{"formula": "Sc4ZrRh5", "sg": "P4/mmm", "case": "Ta substituting for Zr, 1 in 4", "xc": "vdW-DF3-opt1", "density of states within about 0.4 eV of the Fermi level [states/eV per atom]": 0.618}
{"formula": "YScSe2", "sg": "No. 123", "case": "substitutional phosphorus impurity at the selenium site (next to 2 Sc and 4 Y), 1 of 16 replaced", "xc": "r2SCAN+SOC", "density of states within about 0.4 eV of the Fermi level [states/eV per atom]": 0.581}
{"formula": "La2Cu2Ga", "sg": "P4/mbm", "case": "Zn substituting for Ga, 1 in 6", "xc": "HSE12", "density of states within about 0.4 eV of the Fermi level [states/eV per atom]": 0.560}
{"formula": "Ag3In4Sn", "sg": "P3m1", "case": "Pb substituting for Sn, 1 in 4", "xc": "mBEEF", "remark": "doubtful: the cells may differ in a second way, such as a distortion that only some of them made, so their differences needn't come from the stated change", "density of states within about 0.4 eV of the Fermi level [states/eV per atom]": 0.369}
{"formula": "MgHf4S8", "sg": "C2/m", "xc": "r2SCAN+SOC", "density of states within about 0.4 eV of the Fermi level [states/eV per atom]": 0.340}
{"formula": "Sc3SnN2", "sg": "No. 194", "case": "substitutional carbon impurity at the nitrogen site, 1 of 12 replaced", "xc": "GGA-PBEsol", "density of states within about 0.4 eV of the Fermi level [states/eV per atom]": 0.264}
{"formula": "Nb4GaC3", "sg": "No. 194", "xc": "HSE06", "density of states within about 0.4 eV of the Fermi level [states/eV per atom]": 0.249}
{"formula": "Nb2Pd4InGa", "sg": "No. 47", "xc": "optB88-vdW", "density of states within about 0.4 eV of the Fermi level [states/eV per atom]": 0.651}
{"formula": "ScHf6N8", "sg": "No. 225", "case": "neutral oxygen interstitial, 30 atoms per supercell", "xc": "MVS", "density of states within about 0.4 eV of the Fermi level [states/eV per atom]": 0.134}
{"formula": "Fe2NiZnN", "sg": "No. 123", "xc": "r2SCAN+rVV10", "density of states within about 0.4 eV of the Fermi level [states/eV per atom]": 0.513, "spin polarisation near the Fermi level [%]": -56.97, "largest spin moment on one atom [μB]": 2.456}
{"formula": "GeSi7", "sg": "R-3m", "case": "As substituting for Ge, under +0.8% of biaxial strain in the (0001) plane ({111} on the underlying cubic axes), 14.3% As", "xc": "r2SCAN+D3(BJ)", "density of states within about 0.4 eV of the Fermi level [states/eV per atom]": 0.432}
{"formula": "Y4Hf2AsP5", "sg": "No. 12", "xc": "BEEF-vdW", "density of states within about 0.4 eV of the Fermi level [states/eV per atom]": 0.266, "energy of mixing from Y2HfP3 and Y2HfAs3 in the P-3m1 structure [meV/atom]": -0.301}
{"formula": "La2Ir2Ga3", "sg": "No. 12", "xc": "r²SCAN", "density of states within about 0.4 eV of the Fermi level [states/eV per atom]": 0.537, "shear modulus (Hill average) [GPa]": 36.22, "Young's modulus (Hill average) [GPa]": 97.70, "Poisson's ratio (Hill average)": 0.349, "longitudinal speed of sound in a polycrystal [km/s]": 3.948, "transverse speed of sound in a polycrystal [km/s]": 1.903}
{"formula": "Ca2AlO4", "sg": "No. 139", "xc": "r²SCAN", "density of states within about 0.4 eV of the Fermi level [states/eV per atom]": 0.725}
{"formula": "Ge5Si4C", "sg": "No. 44", "case": "substitutional gallium impurity at the silicon site (site 1 of 4), 1 of 20 replaced", "xc": "r²SCAN", "density of states within about 0.4 eV of the Fermi level [states/eV per atom]": 0.093}
{"formula": "CrIrPt2", "sg": "No. 123", "case": "neutral iridium monovacancy, 32 atoms per supercell", "xc": "GGA-PBEsol", "density of states within about 0.4 eV of the Fermi level [states/eV per atom]": 0.991, "spin polarisation near the Fermi level [%]": 52.21, "net spin moment of the cell [μB]": 17.22, "largest spin moment on one atom [μB]": 2.423}
{"formula": "IrGaAl4", "sg": "No. 70", "case": "substitutional iron impurity at the iridium site, 1 of 4 replaced", "xc": "N12", "density of states within about 0.4 eV of the Fermi level [states/eV per atom]": 0.389}
{"formula": "TaNi4P2", "sg": "P42/mnm", "xc": "HSE06", "density of states within about 0.4 eV of the Fermi level [states/eV per atom]": 0.416}
{"formula": "ZrVSe4", "sg": "No. 4", "xc": "OFR2", "density of states within about 0.4 eV of the Fermi level [states/eV per atom]": 0.329, "spin polarisation near the Fermi level [%]": 63.46, "largest spin moment on one atom [μB]": 1.305}
{"formula": "1T-HfTe2", "sg": "P-3m1", "case": "Mg substituting for Hf, 25% Mg", "xc": "rVV10", "density of states within about 0.4 eV of the Fermi level [states/eV per atom]": 0.497}
{"formula": "Mg14GaSn", "sg": "No. 187", "xc": "HSE06", "density of states within about 0.4 eV of the Fermi level [states/eV per atom]": 0.366}
{"formula": "AlB2-type TiB2", "sg": "P6/mmm", "case": "Re substituting for Ti, 1 in 8", "xc": "r2SCAN+SOC", "density of states within about 0.4 eV of the Fermi level [states/eV per atom]": 0.237}
{"formula": "VSn2TaSe8", "sg": "No. 10", "case": "substitutional bismuth impurity at the selenium site (next to 1 Sn and 2 Ta), 1 of 16 replaced", "xc": "LDA", "density of states within about 0.4 eV of the Fermi level [states/eV per atom]": 0.455, "spin polarisation near the Fermi level [%]": 32.43, "net spin moment of the cell [μB]": 2.309, "largest spin moment on one atom [μB]": 1.277}
{"formula": "La12In3Ga", "sg": "No. 123", "case": "substitutional zirconium impurity at the lanthanum site (site 3 of 5), 1 of 24 replaced", "xc": "GGA-PBEsol", "density of states within about 0.4 eV of the Fermi level [states/eV per atom]": 1.171}